Calculated properties

At the GGA-PBEsol level, tetragonal LaO8ScV2 in I-4m2, #119 shows a CBM effective mass of 1.14 m_0.

According to r2SCAN+rVV10, trigonal I6Li2Re in P-31m, #162 (remark: not the ground state; doubtful) has a CBM effective mass of 1.09 m_0.

According to GGA-PBEsol, rhombohedral CsRb3S8Sc4 in R3m, #160 has a CBM effective mass of 0.69 m_0.

At the r²SCAN level, monoclinic GeK2PbSe4Sn in Cm, #8 shows a CBM effective mass of 0.35 m_0.

At the SOGGA level, Nb2O5 in Pmmn shows a CBM effective mass of 0.61 m_0. As measured, Nb2O5 (phase not stated) has an electron mass of 3 m_e (density-of-states).

According to TASK, orthorhombic HfS4Sn in Pmc21, #26 has a CBM effective mass of 0.45 m_0.

At the rVV10 level, a two-dimensional (2D) nanosheet of monoclinic Ga3InSSe3 in Pm, #6 (1-layer-thick film) shows a CBM effective mass of 0.18 m_0.

According to DFT-LDA, orthorhombic mercury(II) sulfide (HgS) in Pnma, #62 has a CBM effective mass of 0.32 m_0. Experiment gives HgS (zinc blende, F-43m) an electron mass of 0.05 m_e.